Calculations on Hf3GeN in Cmcm, #63 (+0.8% biaxial strain in the (100) plane) with DFT-PBEsol yield a D(E) averaged from about 0.2 eV below to about 0.2 eV above E_F of 0.380 states/eV per atom, a ΔE vs. the undeformed cell of 1.506 meV per atom and a mean biaxial stress (tension positive) of 2.158 GPa.